Nb5Pt [P-1] was studied in HSE03, where its calculated band gap equals 0.00 eV.
InRh2Ba(10-10) [No. 194] (12.0 Å thick) was studied in BEEF-vdW, where its electronic DOS in a window of about ±0.2 eV centered on the Fermi energy equals 0.698 states/eV per atom.
Within r2SCAN+rVV10, Na substituting for Cd (site 2 of 3) in ScCd3InO6 [R3m] (1 in 12) (remark: doubtful: the moment doesn't fit the electron count, so bands are partly filled on this k-mesh) is found to have a calculated largest eigenvalue gap in the neighborhood of the Fermi level of 0.992 eV and a calculated energy gap between occupied and unoccupied states of 0.000 eV.
Within GGA-PBEsol, a Rh-for-Ga substitution (2-fold site) in FeGa3 (iron trigallide) [No. 136] (1 in every 24 substituted) (remark: doubtful: the moment doesn't fit the electron count, so bands are partly filled on this k-mesh) is found to have a net μ_spin per cell of 1.818 μ_B and a maximum atom-resolved spin moment of 0.655 μ_B.